Relaxed structures from a DFT study of an adlayer of atomic Zr on Al-terminated D023-ZrAl3(110)

They can include metastable forms and reference structures, such as a clean host or a free molecule. Learned potentials proposed many of the starting structures, and made any amorphous part.

A slab (Al66Zr32), relaxed in rev-vdW-DF2 with the first 48 atoms held:
98
Lattice="12.1265 0 0 -0.2084 12.1247 0 0 0 25" pbc="T T F"
Al 6.063 0 6
Al 0.993 1.01 6
Al 8.05 2.021 6
Al 2.979 3.031 6
Al 10.036 4.042 6
Al 4.966 5.052 6
Al -0.104 6.062 6
Al 6.952 7.073 6
Al 1.882 8.083 6
Al 8.938 9.094 6
Al 3.869 10.104 6
Al 10.925 11.114 6
Al 3.529 0.505 7.417
Zr 10.662 1.439 7.417
Zr 5.437 2.602 7.417
Al 0.444 3.537 7.417
Al 7.502 4.546 7.417
Zr 2.508 5.481 7.417
Zr 9.41 6.644 7.417
Al 4.416 7.579 7.417
Al 11.474 8.588 7.417
Zr 6.481 9.523 7.417
Zr 1.256 10.685 7.417
Al 8.389 11.62 7.417
Al 6.063 0 8.834
Al 0.993 1.01 8.834
Al 8.05 2.021 8.834
Al 2.979 3.031 8.834
Al 10.036 4.042 8.834
Al 4.966 5.052 8.834
Al -0.104 6.062 8.834
Al 6.952 7.073 8.834
Al 1.882 8.083 8.834
Al 8.938 9.094 8.834
Al 3.869 10.104 8.834
Al 10.925 11.114 8.834
Zr 3.451 0.581 10.25
Al 10.584 1.516 10.25
Al 5.515 2.525 10.25
Zr 0.522 3.46 10.25
Zr 7.423 4.623 10.25
Al 2.43 5.558 10.25
Al 9.488 6.567 10.25
Zr 4.495 7.502 10.25
Zr 11.396 8.665 10.25
Al 6.403 9.599 10.25
Al 1.334 10.608 10.25
Zr 8.467 11.543 10.25
Al 6.059 0 11.647
Al 8.05 2.021 11.617
Al 10.041 4.041 11.647
Al 1.882 8.083 11.632
Al 0.992 1.007 11.696
Al 2.98 3.035 11.696
Al 4.946 5.037 11.662
Al -0.097 6.066 11.653
Al 6.938 7.058 11.745
Al 8.953 9.108 11.745
Al 3.862 10.1 11.653
Al 10.945 11.129 11.662
Al 3.515 0.515 13.074
Al 0.458 3.526 13.074
Al 7.513 4.554 13.055
Zr 9.395 6.657 13.14
Al 4.43 7.574 13.061
Al 11.461 8.591 13.061
Zr 6.495 9.509 13.14
Al 8.378 11.613 13.055
Zr 10.647 1.438 13.169
Zr 5.452 2.604 13.17
Zr 2.527 5.47 13.236
Zr 1.237 10.696 13.236
Al 8.05 2.021 14.316
Al 1.882 8.083 14.343
Al 10.032 4.073 14.395
Al 5.128 5.166 14.391
Al 11.995 6.09 14.402
Al 3.895 10.076 14.402
Al 10.762 11 14.391
Al 5.859 12.093 14.395
Al 1.03 1.127 14.472
Al 2.942 2.915 14.472
Al 7.025 7.14 14.946
Al 8.865 9.026 14.947
Zr 3.468 0.433 15.879
Zr 0.505 3.608 15.879
Zr 7.424 4.401 15.86
Zr 4.284 7.412 15.873
Zr 11.606 8.754 15.872
Zr 8.466 11.764 15.861
Zr 9.824 6.247 16.25
Zr 6.065 9.919 16.251
Zr 6.346 1.782 16.526
Zr 9.753 2.259 16.525
Zr 3.788 4.305 16.63
Zr 1.562 6.489 16.648
Zr 2.202 9.678 16.648
Zr -0.026 11.863 16.63

A slab (Al66Zr32), relaxed in rev-vdW-DF2 with the first 48 atoms held:
98
Lattice="12.1265 0 0 -0.2084 12.1247 0 0 0 25" pbc="T T F"
Al 6.063 0 6
Al 0.993 1.01 6
Al 8.05 2.021 6
Al 2.979 3.031 6
Al 10.036 4.042 6
Al 4.966 5.052 6
Al -0.104 6.062 6
Al 6.952 7.073 6
Al 1.882 8.083 6
Al 8.938 9.094 6
Al 3.869 10.104 6
Al 10.925 11.114 6
Al 3.529 0.505 7.417
Zr 10.662 1.439 7.417
Zr 5.437 2.602 7.417
Al 0.444 3.537 7.417
Al 7.502 4.546 7.417
Zr 2.508 5.481 7.417
Zr 9.41 6.644 7.417
Al 4.416 7.579 7.417
Al 11.474 8.588 7.417
Zr 6.481 9.523 7.417
Zr 1.256 10.685 7.417
Al 8.389 11.62 7.417
Al 6.063 0 8.834
Al 0.993 1.01 8.834
Al 8.05 2.021 8.834
Al 2.979 3.031 8.834
Al 10.036 4.042 8.834
Al 4.966 5.052 8.834
Al -0.104 6.062 8.834
Al 6.952 7.073 8.834
Al 1.882 8.083 8.834
Al 8.938 9.094 8.834
Al 3.869 10.104 8.834
Al 10.925 11.114 8.834
Zr 3.451 0.581 10.25
Al 10.584 1.516 10.25
Al 5.515 2.525 10.25
Zr 0.522 3.46 10.25
Zr 7.423 4.623 10.25
Al 2.43 5.558 10.25
Al 9.488 6.567 10.25
Zr 4.495 7.502 10.25
Zr 11.396 8.665 10.25
Al 6.403 9.599 10.25
Al 1.334 10.608 10.25
Zr 8.467 11.543 10.25
Al 8.061 2.023 11.626
Al 10.046 4.043 11.638
Al -0.097 6.067 11.648
Al 1.882 8.081 11.633
Al 5.852 12.116 11.649
Al 0.99 1.003 11.681
Al 2.976 3.03 11.715
Al 4.953 5.046 11.694
Al 6.946 7.063 11.736
Al 8.951 9.114 11.744
Al 3.86 10.089 11.651
Al 10.938 11.133 11.658
Al 7.508 4.565 13.047
Al 3.524 0.499 13.069
Zr 5.472 2.58 13.099
Al 0.472 3.531 13.066
Zr 9.397 6.663 13.145
Al 4.443 7.546 13.075
Al 11.447 8.602 13.051
Zr 6.485 9.507 13.133
Al 8.365 11.628 13.071
Zr 10.659 1.446 13.171
Zr 2.54 5.459 13.248
Zr 1.226 10.697 13.231
Al 1.872 8.075 14.338
Al 1.06 1.14 14.433
Al 8.045 2.043 14.355
Al 10.058 4.091 14.363
Al 12.007 6.088 14.388
Al 3.89 10.062 14.396
Al 10.74 11.018 14.385
Al 5.855 12.098 14.434
Al 5.112 5.052 14.534
Al 3.029 2.906 14.552
Al 6.993 7.143 14.901
Al 8.835 9.058 14.926
Zr 7.559 4.488 15.828
Zr 11.558 8.77 15.84
Zr 3.417 0.365 15.875
Zr 0.495 3.558 15.88
Zr 4.259 7.432 15.887
Zr 8.476 11.811 15.881
Zr 6.087 9.864 16.221
Zr 5.906 2.15 16.269
Zr 9.896 6.228 16.284
Zr 9.868 2.312 16.501
Zr 2.133 9.699 16.607
Zr -0.116 11.987 16.622
Zr 3.428 4.543 16.693
Zr 1.422 6.594 16.734

A slab (Al66Zr34), relaxed in rev-vdW-DF2 with the first 48 atoms held:
100
Lattice="12.1265 0 0 -0.2084 12.1247 0 0 0 25" pbc="T T F"
Al 6.063 0 6
Al 0.993 1.01 6
Al 8.05 2.021 6
Al 2.979 3.031 6
Al 10.036 4.042 6
Al 4.966 5.052 6
Al -0.104 6.062 6
Al 6.952 7.073 6
Al 1.882 8.083 6
Al 8.938 9.094 6
Al 3.869 10.104 6
Al 10.925 11.114 6
Al 3.529 0.505 7.417
Zr 10.662 1.439 7.417
Zr 5.437 2.602 7.417
Al 0.444 3.537 7.417
Al 7.502 4.546 7.417
Zr 2.508 5.481 7.417
Zr 9.41 6.644 7.417
Al 4.416 7.579 7.417
Al 11.474 8.588 7.417
Zr 6.481 9.523 7.417
Zr 1.256 10.685 7.417
Al 8.389 11.62 7.417
Al 6.063 0 8.834
Al 0.993 1.01 8.834
Al 8.05 2.021 8.834
Al 2.979 3.031 8.834
Al 10.036 4.042 8.834
Al 4.966 5.052 8.834
Al -0.104 6.062 8.834
Al 6.952 7.073 8.834
Al 1.882 8.083 8.834
Al 8.938 9.094 8.834
Al 3.869 10.104 8.834
Al 10.925 11.114 8.834
Zr 3.451 0.581 10.25
Al 10.584 1.516 10.25
Al 5.515 2.525 10.25
Zr 0.522 3.46 10.25
Zr 7.423 4.623 10.25
Al 2.43 5.558 10.25
Al 9.488 6.567 10.25
Zr 4.495 7.502 10.25
Zr 11.396 8.665 10.25
Al 6.403 9.599 10.25
Al 1.334 10.608 10.25
Zr 8.467 11.543 10.25
Al 6.081 0 11.614
Al 8.047 2.022 11.648
Al 10.016 4.045 11.618
Al 8.938 9.081 11.649
Al 3.896 10.106 11.648
Al 0.997 1.023 11.727
Al 2.975 3.016 11.739
Al 4.95 5.046 11.736
Al 11.999 6.059 11.652
Al 6.948 7.08 11.66
Al 1.883 8.08 11.675
Al 10.94 11.118 11.723
Al 7.438 4.563 13.046
Al 8.456 11.609 13.039
Al 3.542 0.515 13.063
Al 0.434 3.519 13.074
Zr 2.441 5.492 13.075
Al 4.374 7.591 13.1
Al 11.52 8.578 13.099
Zr 1.322 10.668 13.051
Zr 10.682 1.445 13.197
Zr 5.399 2.607 13.238
Zr 9.381 6.666 13.173
Zr 6.514 9.507 13.17
Al 9.937 4.066 14.302
Al 5.996 12.113 14.294
Al 8.062 2.031 14.368
Al -0.098 6.085 14.444
Al 6.832 6.964 14.397
Al 9.066 9.212 14.363
Al 3.864 10.092 14.438
Al 4.809 5.12 14.636
Al 1.877 8.108 14.587
Al 11.076 11.048 14.593
Al 1.081 0.954 14.656
Al 2.841 3.062 14.732
Zr 8.492 11.532 15.847
Zr 3.933 0.566 15.871
Zr 0.125 3.497 15.893
Zr 7.389 4.61 15.858
Zr 4.606 7.689 15.917
Zr 11.257 8.5 15.923
Zr 2.268 5.638 16.193
Zr 1.471 10.668 16.216
Zr 10.095 5.768 16.54
Zr 5.816 10.402 16.527
Zr 7.976 8.115 16.621
Zr 6.666 1.45 16.776
Zr 9.476 2.676 16.766
Zr 11.399 0.545 16.892
Zr 4.647 3.448 16.9
Zr 1.902 1.688 17.231

A slab (Al66Zr34), relaxed in rev-vdW-DF2 with the first 48 atoms held:
100
Lattice="12.1265 0 0 -0.2084 12.1247 0 0 0 25" pbc="T T F"
Al 6.063 0 6
Al 0.993 1.01 6
Al 8.05 2.021 6
Al 2.979 3.031 6
Al 10.036 4.042 6
Al 4.966 5.052 6
Al -0.104 6.062 6
Al 6.952 7.073 6
Al 1.882 8.083 6
Al 8.938 9.094 6
Al 3.869 10.104 6
Al 10.925 11.114 6
Al 3.529 0.505 7.417
Zr 10.662 1.439 7.417
Zr 5.437 2.602 7.417
Al 0.444 3.537 7.417
Al 7.502 4.546 7.417
Zr 2.508 5.481 7.417
Zr 9.41 6.644 7.417
Al 4.416 7.579 7.417
Al 11.474 8.588 7.417
Zr 6.481 9.523 7.417
Zr 1.256 10.685 7.417
Al 8.389 11.62 7.417
Al 6.063 0 8.834
Al 0.993 1.01 8.834
Al 8.05 2.021 8.834
Al 2.979 3.031 8.834
Al 10.036 4.042 8.834
Al 4.966 5.052 8.834
Al -0.104 6.062 8.834
Al 6.952 7.073 8.834
Al 1.882 8.083 8.834
Al 8.938 9.094 8.834
Al 3.869 10.104 8.834
Al 10.925 11.114 8.834
Zr 3.451 0.581 10.25
Al 10.584 1.516 10.25
Al 5.515 2.525 10.25
Zr 0.522 3.46 10.25
Zr 7.423 4.623 10.25
Al 2.43 5.558 10.25
Al 9.488 6.567 10.25
Zr 4.495 7.502 10.25
Zr 11.396 8.665 10.25
Al 6.403 9.599 10.25
Al 1.334 10.608 10.25
Zr 8.467 11.543 10.25
Al 8.049 2.021 11.64
Al 4.937 5.023 11.632
Al 1.882 8.083 11.64
Al 10.953 11.143 11.633
Al 6.059 0.012 11.664
Al 0.996 1.013 11.711
Al 2.977 3.029 11.711
Al 10.04 4.03 11.665
Al -0.093 6.058 11.665
Al 6.937 7.057 11.733
Al 8.954 9.109 11.733
Al 3.856 10.108 11.664
Al 3.518 0.515 13.103
Al 0.455 3.526 13.105
Al 7.519 4.552 13.058
Zr 9.408 6.646 13.076
Al 4.421 7.596 13.057
Al 11.469 8.57 13.058
Zr 6.482 9.521 13.074
Al 8.371 11.615 13.057
Zr 10.657 1.431 13.208
Zr 5.441 2.611 13.208
Zr 2.516 5.486 13.207
Zr 1.247 10.68 13.208
Al 5.101 5.192 14.297
Al 10.788 10.976 14.297
Al 8.05 2.022 14.363
Al 1.881 8.083 14.363
Al 1.062 1.08 14.509
Al 2.91 2.961 14.51
Al 10.021 4.096 14.462
Al 11.967 6.076 14.462
Al 3.922 10.09 14.458
Al 5.869 12.071 14.458
Al 7.027 7.152 14.77
Al 8.86 9.018 14.769
Zr 3.535 0.498 15.914
Zr 0.438 3.54 15.918
Zr 7.291 4.477 15.9
Zr 4.345 7.37 15.899
Zr 11.54 8.798 15.9
Zr 8.597 11.695 15.898
Zr 9.606 6.451 16.293
Zr 6.28 9.719 16.29
Zr 6.418 1.741 16.641
Zr 9.674 2.306 16.646
Zr 4.122 4.197 16.63
Zr 1.626 6.451 16.644
Zr 2.131 9.723 16.638
Zr 11.76 11.978 16.63
Zr 6.918 7.045 17.651
Zr 8.964 9.128 17.651

A slab (Al66Zr34), relaxed in rev-vdW-DF2 with the first 48 atoms held:
100
Lattice="12.1265 0 0 -0.2084 12.1247 0 0 0 25" pbc="T T F"
Al 6.063 0 6
Al 0.993 1.01 6
Al 8.05 2.021 6
Al 2.979 3.031 6
Al 10.036 4.042 6
Al 4.966 5.052 6
Al -0.104 6.062 6
Al 6.952 7.073 6
Al 1.882 8.083 6
Al 8.938 9.094 6
Al 3.869 10.104 6
Al 10.925 11.114 6
Al 3.529 0.505 7.417
Zr 10.662 1.439 7.417
Zr 5.437 2.602 7.417
Al 0.444 3.537 7.417
Al 7.502 4.546 7.417
Zr 2.508 5.481 7.417
Zr 9.41 6.644 7.417
Al 4.416 7.579 7.417
Al 11.474 8.588 7.417
Zr 6.481 9.523 7.417
Zr 1.256 10.685 7.417
Al 8.389 11.62 7.417
Al 6.063 0 8.834
Al 0.993 1.01 8.834
Al 8.05 2.021 8.834
Al 2.979 3.031 8.834
Al 10.036 4.042 8.834
Al 4.966 5.052 8.834
Al -0.104 6.062 8.834
Al 6.952 7.073 8.834
Al 1.882 8.083 8.834
Al 8.938 9.094 8.834
Al 3.869 10.104 8.834
Al 10.925 11.114 8.834
Zr 3.451 0.581 10.25
Al 10.584 1.516 10.25
Al 5.515 2.525 10.25
Zr 0.522 3.46 10.25
Zr 7.423 4.623 10.25
Al 2.43 5.558 10.25
Al 9.488 6.567 10.25
Zr 4.495 7.502 10.25
Zr 11.396 8.665 10.25
Al 6.403 9.599 10.25
Al 1.334 10.608 10.25
Zr 8.467 11.543 10.25
Al 10.055 4.038 11.617
Al -0.102 6.061 11.647
Al 1.864 8.083 11.614
Al 3.841 10.102 11.648
Al 10.925 11.127 11.647
Al 6.062 0.004 11.676
Al 0.997 1.004 11.661
Al 8.072 2.024 11.652
Al 2.995 3.038 11.736
Al 4.971 5.067 11.739
Al 6.948 7.061 11.727
Al 8.924 9.09 11.723
Al 0.507 3.521 13.046
Al 11.408 8.598 13.038
Al 3.571 0.494 13.1
Zr 5.505 2.592 13.077
Al 7.512 4.565 13.073
Al 4.403 7.57 13.063
Zr 6.415 9.541 13.051
Al 8.343 11.631 13.098
Zr 10.691 1.418 13.172
Zr 2.546 5.477 13.238
Zr 9.389 6.638 13.196
Zr 1.222 10.702 13.17
Al 10.135 4.018 14.3
Al 1.741 8.096 14.294
Al 1.112 1.121 14.401
Al 8.042 1.998 14.444
Al 12.008 6.054 14.369
Al 3.873 10.117 14.439
Al 10.794 10.995 14.358
Al 3.136 2.964 14.636
Al 8.786 9.159 14.592
Al 5.86 12.1 14.588
Al 5.106 5.023 14.732
Al 6.865 7.131 14.658
Zr 11.371 8.679 15.847
Zr 3.34 0.396 15.916
Zr 0.558 3.478 15.857
Zr 7.822 4.586 15.892
Zr 4.013 7.518 15.87
Zr 8.607 11.707 15.923
Zr 5.679 2.446 16.195
Zr 6.266 9.542 16.218
Zr 9.983 2.308 16.531
Zr 1.927 9.798 16.534
Zr 11.885 12.077 16.62
Zr 10.593 5.404 16.767
Zr 1.275 6.638 16.778
Zr 3.297 4.644 16.894
Zr 8.677 7.542 16.895
Zr 6.049 6.399 17.233

A slab (Al66Zr38), relaxed in rev-vdW-DF2 with the first 48 atoms held:
104
Lattice="12.1265 0 0 -0.2084 12.1247 0 0 0 25" pbc="T T F"
Al 6.063 0 6
Al 0.993 1.01 6
Al 8.05 2.021 6
Al 2.979 3.031 6
Al 10.036 4.042 6
Al 4.966 5.052 6
Al -0.104 6.062 6
Al 6.952 7.073 6
Al 1.882 8.083 6
Al 8.938 9.094 6
Al 3.869 10.104 6
Al 10.925 11.114 6
Al 3.529 0.505 7.417
Zr 10.662 1.439 7.417
Zr 5.437 2.602 7.417
Al 0.444 3.537 7.417
Al 7.502 4.546 7.417
Zr 2.508 5.481 7.417
Zr 9.41 6.644 7.417
Al 4.416 7.579 7.417
Al 11.474 8.588 7.417
Zr 6.481 9.523 7.417
Zr 1.256 10.685 7.417
Al 8.389 11.62 7.417
Al 6.063 0 8.834
Al 0.993 1.01 8.834
Al 8.05 2.021 8.834
Al 2.979 3.031 8.834
Al 10.036 4.042 8.834
Al 4.966 5.052 8.834
Al -0.104 6.062 8.834
Al 6.952 7.073 8.834
Al 1.882 8.083 8.834
Al 8.938 9.094 8.834
Al 3.869 10.104 8.834
Al 10.925 11.114 8.834
Zr 3.451 0.581 10.25
Al 10.584 1.516 10.25
Al 5.515 2.525 10.25
Zr 0.522 3.46 10.25
Zr 7.423 4.623 10.25
Al 2.43 5.558 10.25
Al 9.488 6.567 10.25
Zr 4.495 7.502 10.25
Zr 11.396 8.665 10.25
Al 6.403 9.599 10.25
Al 1.334 10.608 10.25
Zr 8.467 11.543 10.25
Al -0.095 6.089 11.627
Al 3.866 10.074 11.616
Al 1.006 1.027 11.739
Al 8.044 2.024 11.668
Al 2.959 3.017 11.748
Al 10.043 4.063 11.664
Al 4.943 5.014 11.691
Al 6.946 7.039 11.712
Al 1.886 8.083 11.653
Al 8.949 9.125 11.71
Al 10.948 11.156 11.664
Al 5.846 12.11 11.662
Zr 10.626 1.5 13.048
Zr 9.401 6.678 13.045
Al 11.432 8.67 13.043
Zr 6.504 9.487 13.042
Al 3.532 0.485 13.082
Zr 5.455 2.54 13.073
Al 0.431 3.553 13.099
Al 7.54 4.504 13.106
Al 4.469 7.496 13.057
Al 8.337 11.672 13.099
Zr 1.263 10.702 13.199
Zr 2.507 5.45 13.251
Al 11.971 6.267 14.337
Al 3.96 9.954 14.311
Al 1.918 8.103 14.368
Al 10.798 11.201 14.426
Al 5.062 4.944 14.499
Al 8.063 2.028 14.601
Al 10.015 4.142 14.561
Al 5.885 12.043 14.556
Al 0.946 1.11 14.661
Al 2.966 2.875 14.704
Al 7.02 7.08 14.729
Al 8.886 9.081 14.726
Zr 11.596 8.933 15.831
Zr 3.441 0.082 15.863
Zr 0.555 4.038 15.894
Zr 4.336 7.27 15.866
Zr 7.441 4.532 15.961
Zr 8.47 11.642 15.958
Zr 5.489 2.263 16.244
Zr 9.704 6.647 16.198
Zr 6.215 9.538 16.194
Zr 10.69 1.794 16.256
Zr 1.381 6.767 16.835
Zr 2.587 9.526 16.798
Zr 3.446 4.694 16.852
Zr 0.02 11.459 16.888
Zr 1.708 1.924 17.271
Zr 10.023 4.265 17.62
Zr 5.851 11.91 17.605
Zr 8.079 2.027 17.72
Zr 7.057 6.953 17.677
Zr 8.899 9.234 17.663

A slab (Al66Zr38), relaxed in rev-vdW-DF2 with the first 48 atoms held:
104
Lattice="12.1265 0 0 -0.2084 12.1247 0 0 0 25" pbc="T T F"
Al 6.063 0 6
Al 0.993 1.01 6
Al 8.05 2.021 6
Al 2.979 3.031 6
Al 10.036 4.042 6
Al 4.966 5.052 6
Al -0.104 6.062 6
Al 6.952 7.073 6
Al 1.882 8.083 6
Al 8.938 9.094 6
Al 3.869 10.104 6
Al 10.925 11.114 6
Al 3.529 0.505 7.417
Zr 10.662 1.439 7.417
Zr 5.437 2.602 7.417
Al 0.444 3.537 7.417
Al 7.502 4.546 7.417
Zr 2.508 5.481 7.417
Zr 9.41 6.644 7.417
Al 4.416 7.579 7.417
Al 11.474 8.588 7.417
Zr 6.481 9.523 7.417
Zr 1.256 10.685 7.417
Al 8.389 11.62 7.417
Al 6.063 0 8.834
Al 0.993 1.01 8.834
Al 8.05 2.021 8.834
Al 2.979 3.031 8.834
Al 10.036 4.042 8.834
Al 4.966 5.052 8.834
Al -0.104 6.062 8.834
Al 6.952 7.073 8.834
Al 1.882 8.083 8.834
Al 8.938 9.094 8.834
Al 3.869 10.104 8.834
Al 10.925 11.114 8.834
Zr 3.451 0.581 10.25
Al 10.584 1.516 10.25
Al 5.515 2.525 10.25
Zr 0.522 3.46 10.25
Zr 7.423 4.623 10.25
Al 2.43 5.558 10.25
Al 9.488 6.567 10.25
Zr 4.495 7.502 10.25
Zr 11.396 8.665 10.25
Al 6.403 9.599 10.25
Al 1.334 10.608 10.25
Zr 8.467 11.543 10.25
Al 1.912 8.087 11.616
Al 5.829 12.115 11.627
Al 0.952 0.986 11.664
Al 8.029 2.013 11.664
Al 2.948 3.019 11.711
Al 10.032 4.047 11.668
Al 4.999 5.058 11.711
Al -0.089 6.072 11.662
Al 6.989 7.096 11.691
Al 8.952 9.113 11.747
Al 3.869 10.1 11.653
Al 10.908 11.101 11.738
Al 3.447 0.544 13.041
Zr 10.602 1.475 13.049
Zr 5.403 2.61 13.045
Zr 2.545 5.459 13.042
Al 0.391 3.589 13.099
Al 7.546 4.507 13.106
Zr 9.473 6.626 13.074
Al 4.5 7.528 13.057
Al 11.493 8.585 13.081
Al 8.373 11.632 13.099
Zr 1.239 10.678 13.199
Zr 6.511 9.524 13.25
Al 5.858 0.046 14.339
Al 2.033 7.994 14.31
Al 0.905 1.135 14.426
Al 3.848 10.067 14.368
Al 7.062 6.978 14.499
Al 7.95 2.04 14.562
Al 10.028 4.027 14.602
Al -0.022 6.033 14.556
Al 2.99 3.084 14.725
Al 4.959 4.982 14.729
Al 9.092 9.109 14.704
Al 10.826 11.159 14.661
Zr 3.187 0.378 15.828
Zr 4.724 7.663 15.865
Zr 11.895 8.685 15.861
Zr 7.892 11.5 15.894
Zr 0.422 3.457 15.958
Zr 7.513 4.607 15.962
Zr 5.438 2.307 16.199
Zr 2.488 5.745 16.192
Zr 9.75 6.597 16.245
Zr 10.311 1.404 16.257
Zr 2.438 9.369 16.8
Zr 5.174 10.625 16.836
Zr 7.284 8.598 16.854
Zr 0.463 11.893 16.883
Zr 10.024 10.381 17.272
Zr 7.828 2.028 17.62
Zr 0.111 6.075 17.603
Zr 2.837 3.067 17.661
Zr 10.027 4.011 17.718
Zr 5.085 4.947 17.678

A slab (Al66Zr38), relaxed in rev-vdW-DF2 with the first 48 atoms held:
104
Lattice="12.1265 0 0 -0.2084 12.1247 0 0 0 25" pbc="T T F"
Al 6.063 0 6
Al 0.993 1.01 6
Al 8.05 2.021 6
Al 2.979 3.031 6
Al 10.036 4.042 6
Al 4.966 5.052 6
Al -0.104 6.062 6
Al 6.952 7.073 6
Al 1.882 8.083 6
Al 8.938 9.094 6
Al 3.869 10.104 6
Al 10.925 11.114 6
Al 3.529 0.505 7.417
Zr 10.662 1.439 7.417
Zr 5.437 2.602 7.417
Al 0.444 3.537 7.417
Al 7.502 4.546 7.417
Zr 2.508 5.481 7.417
Zr 9.41 6.644 7.417
Al 4.416 7.579 7.417
Al 11.474 8.588 7.417
Zr 6.481 9.523 7.417
Zr 1.256 10.685 7.417
Al 8.389 11.62 7.417
Al 6.063 0 8.834
Al 0.993 1.01 8.834
Al 8.05 2.021 8.834
Al 2.979 3.031 8.834
Al 10.036 4.042 8.834
Al 4.966 5.052 8.834
Al -0.104 6.062 8.834
Al 6.952 7.073 8.834
Al 1.882 8.083 8.834
Al 8.938 9.094 8.834
Al 3.869 10.104 8.834
Al 10.925 11.114 8.834
Zr 3.451 0.581 10.25
Al 10.584 1.516 10.25
Al 5.515 2.525 10.25
Zr 0.522 3.46 10.25
Zr 7.423 4.623 10.25
Al 2.43 5.558 10.25
Al 9.488 6.567 10.25
Zr 4.495 7.502 10.25
Zr 11.396 8.665 10.25
Al 6.403 9.599 10.25
Al 1.334 10.608 10.25
Zr 8.467 11.543 10.25
Al 8.048 2.01 11.638
Al 10.047 4.042 11.644
Al -0.095 6.076 11.598
Al 5.841 12.116 11.594
Al 0.994 1.01 11.718
Al 2.963 3.042 11.732
Al 4.966 5.054 11.732
Al 6.948 7.07 11.733
Al 1.896 8.081 11.655
Al 8.928 9.107 11.729
Al 3.87 10.091 11.655
Al 10.927 11.113 11.717
Al 3.462 0.544 13.043
Zr 10.649 1.45 13.029
Al 7.522 4.524 13.048
Al 11.435 8.649 13.045
Zr 5.434 2.59 13.07
Al 0.44 3.558 13.063
Zr 9.42 6.646 13.064
Al 4.483 7.514 13.093
Al 8.373 11.619 13.055
Zr 2.546 5.446 13.247
Zr 6.517 9.487 13.239
Zr 1.234 10.705 13.223
Al 5.94 0.027 14.246
Al 11.975 6.183 14.257
Al 1.944 8.057 14.367
Al 3.894 10.037 14.369
Al 8.082 1.938 14.456
Al 10.109 4.015 14.478
Al 0.926 1.15 14.637
Al 10.786 11.178 14.641
Al 3.007 2.958 14.743
Al 5.098 4.987 14.729
Al 7.036 6.947 14.738
Al 9.012 9.068 14.739
Zr 3.394 0.262 15.822
Zr 7.694 4.299 15.788
Zr 11.708 8.716 15.827
Zr 7.967 11.572 15.839
Zr 0.498 3.972 15.853
Zr 4.398 7.596 15.893
Zr 5.604 2.175 16.241
Zr 9.762 6.483 16.241
Zr 10.63 1.479 16.262
Zr 1.07 6.597 16.778
Zr 5.336 10.954 16.785
Zr 3.324 4.788 16.924
Zr 7.182 8.763 16.923
Zr 2.475 9.472 16.859
Zr 0.534 11.394 16.883
Zr 1.614 2.02 17.317
Zr 9.94 10.495 17.329
Zr 6.287 5.89 17.418
Zr 10.089 4.032 17.641
Zr 8.065 1.931 17.654

A slab (Al66Zr38), relaxed in rev-vdW-DF2 with the first 48 atoms held:
104
Lattice="12.1265 0 0 -0.2084 12.1247 0 0 0 25" pbc="T T F"
Al 6.063 0 6
Al 0.993 1.01 6
Al 8.05 2.021 6
Al 2.979 3.031 6
Al 10.036 4.042 6
Al 4.966 5.052 6
Al -0.104 6.062 6
Al 6.952 7.073 6
Al 1.882 8.083 6
Al 8.938 9.094 6
Al 3.869 10.104 6
Al 10.925 11.114 6
Al 3.529 0.505 7.417
Zr 10.662 1.439 7.417
Zr 5.437 2.602 7.417
Al 0.444 3.537 7.417
Al 7.502 4.546 7.417
Zr 2.508 5.481 7.417
Zr 9.41 6.644 7.417
Al 4.416 7.579 7.417
Al 11.474 8.588 7.417
Zr 6.481 9.523 7.417
Zr 1.256 10.685 7.417
Al 8.389 11.62 7.417
Al 6.063 0 8.834
Al 0.993 1.01 8.834
Al 8.05 2.021 8.834
Al 2.979 3.031 8.834
Al 10.036 4.042 8.834
Al 4.966 5.052 8.834
Al -0.104 6.062 8.834
Al 6.952 7.073 8.834
Al 1.882 8.083 8.834
Al 8.938 9.094 8.834
Al 3.869 10.104 8.834
Al 10.925 11.114 8.834
Zr 3.451 0.581 10.25
Al 10.584 1.516 10.25
Al 5.515 2.525 10.25
Zr 0.522 3.46 10.25
Zr 7.423 4.623 10.25
Al 2.43 5.558 10.25
Al 9.488 6.567 10.25
Zr 4.495 7.502 10.25
Zr 11.396 8.665 10.25
Al 6.403 9.599 10.25
Al 1.334 10.608 10.25
Zr 8.467 11.543 10.25
Al 6.052 -0.001 11.646
Al 8.052 2.031 11.636
Al 10.049 4.05 11.593
Al 3.858 10.09 11.598
Al 1.01 0.999 11.732
Al 2.978 3.032 11.718
Al 4.964 5.053 11.717
Al -0.105 6.076 11.654
Al 6.963 7.059 11.728
Al 1.869 8.085 11.655
Al 8.943 9.096 11.734
Al 10.924 11.113 11.731
Zr 5.45 2.591 13.029
Al 0.511 3.497 13.042
Al 4.457 7.516 13.047
Al 8.367 11.643 13.049
Al 3.532 0.484 13.066
Zr 10.665 1.451 13.071
Al 7.517 4.548 13.054
Al 11.407 8.651 13.093
Zr 6.47 9.519 13.062
Zr 2.53 5.461 13.222
Zr 9.373 6.679 13.237
Zr 1.217 10.72 13.249
Al 10.16 4.018 14.243
Al 3.918 9.982 14.258
Al 8.016 2.105 14.45
Al 11.996 6.13 14.368
Al 1.819 8.108 14.367
Al 5.991 0.024 14.482
Al 3.046 2.889 14.637
Al 5.102 4.987 14.641
Al 0.966 1.084 14.743
Al 6.877 7.097 14.739
Al 8.849 9.217 14.739
Al 10.79 11.175 14.725
Zr 0.578 3.78 15.82
Zr 7.922 4.59 15.836
Zr 4.18 7.449 15.832
Zr 8.208 11.881 15.791
Zr 3.469 0.063 15.858
Zr 11.488 8.569 15.894
Zr 10.491 1.881 16.241
Zr 6.146 9.678 16.238
Zr 5.468 2.56 16.26
Zr 10.554 5.214 16.785
Zr 2.69 9.57 16.774
Zr 3.227 4.769 16.884
Zr 1.291 6.697 16.859
Zr 8.708 7.397 16.926
Zr 0.424 11.384 16.926
Zr 2.358 2.02 17.316
Zr 5.948 5.664 17.326
Zr 9.573 10.251 17.419
Zr 6.018 0.006 17.637
Zr 8.03 2.119 17.661
